Compound, Symmetry, Theory, Result
K2Ga2O(BO3)2, P321, r2SCAN, in-plane (ab) hole effective mass 4.4 m_e; effective hole mass along the crystallographic c axis 13 m_e
cesium strontium iodide, Cmcm, r2SCAN+rVV10, b-axis hole effective mass 1.6 m_e; hole mass along the a-axis 2.1 m_e; effective hole mass along the crystallographic c axis 7.1 m_e
BaBSe3, P2_1/c, r2SCAN+rVV10, b-axis hole effective mass 0.73 m_e; hole eff. mass (7° from [10−1]) 1.6 m_e; hole eff. mass (20° from [101]) 2.9 m_e
C8H6N2O4, C222_1, r2SCAN+rVV10, b-axis hole effective mass 2.0 m_e; hole mass along the a-axis 2.1 m_e; effective hole mass along the crystallographic c axis 18 m_e
CdSrAsI, R-3m, r2SCAN+rVV10, in-plane (ab) hole effective mass 0.59 m_e; effective hole mass along the crystallographic c axis 39 m_e
(C12H14N2)Br2, P-1, r2SCAN+rVV10, hole effective mass along [1−10] 2.1 m_e
PbAgSeF, P4/nmm, r2SCAN, in-plane (ab) hole effective mass 0.51 m_e; effective hole mass along the crystallographic c axis 9.9 m_e
InBrCl2, P-1, r2SCAN+rVV10, hole mass 9° off the ab-plane normal 2.1 m_e; hole eff. mass (10° from [1−10]) 3.4 m_e; hole effective mass along [110] 7.1 m_e
CuFe2As2O10H2, P-1, r2SCAN+U, hole eff. mass (9° from [111]) 14 m_e; hole eff. mass (21° from [1−1−1]) 25 m_e
InTlI2, Amm2, r2SCAN+rVV10, hole mass along the a-axis 0.45 m_e; b-axis hole effective mass 0.62 m_e; effective hole mass along the crystallographic c axis 0.72 m_e
PuCa2O4, Pbam, r2SCAN, b-axis hole effective mass 6.7 m_e; hole mass along the a-axis 40 m_e
Mg7Eu6H26, C2/m, r2SCAN, b-axis hole effective mass 7.3 m_e; valence-band hole effective mass at an angle of 16° to a 32 m_e
β-quartz silica, -, r2SCAN, in-plane (ab) hole effective mass 4.8 m_e; effective hole mass along the crystallographic c axis 2.3 m_e
SnCrLaSrO6, Pc, r2SCAN+U, b-axis hole effective mass 3.3 m_e; valence-band hole effective mass at an angle of 3° to a 3.4 m_e; hole mass 3° off the ab-plane normal 4.9 m_e
Bi2P4O13, C2/c, r2SCAN, effective hole mass along the crystallographic c axis 2.4 m_e; b-axis hole effective mass 3.0 m_e; mh* normal to the bc plane 15 m_e
Mn6(PO4)4·H2O, Cc, r2SCAN+U, b-axis hole effective mass 5.6 m_e; hole mass 5° off the bc-plane normal 15 m_e
MgSbS2I, C2/m, r2SCAN+rVV10, hole eff. mass (4° from [101]) 0.52 m_e; b-axis hole effective mass 0.77 m_e; hole eff. mass (12° from [10−1]) 4.0 m_e
Rb3Bi(PO4)2, P-3m1, r2SCAN, in-plane (ab) hole effective mass 1.8 m_e; effective hole mass along the crystallographic c axis 2.5 m_e
dysprosium oxide, P-3m1, r2SCAN, in-plane (ab) hole effective mass 1.8 m_e; effective hole mass along the crystallographic c axis 0.72 m_e
C20H34N2NiO4P2S4, P-1, r2SCAN+rVV10, hole mass along the a-axis 4.4 m_e; hole effective mass mh* at 2° from the b* axis 35 m_e
Cd2Mg2RbSb3, P-4m2, r2SCAN+rVV10, in-plane (ab) hole effective mass 1.1 m_e; effective hole mass along the crystallographic c axis 0.34 m_e
MoSrF6, R-3, r2SCAN+U, in-plane (ab) hole effective mass 23 m_e; effective hole mass along the crystallographic c axis 13 m_e
TmLaO3, Pnma, r2SCAN, effective hole mass along the crystallographic c axis 2.1 m_e; hole mass along the a-axis 2.9 m_e; b-axis hole effective mass 3.8 m_e
TiAtCl2, Amm2, r2SCAN+U+rVV10, hole mass along the a-axis 1.3 m_e; b-axis hole effective mass 6.8 m_e; effective hole mass along the crystallographic c axis 12 m_e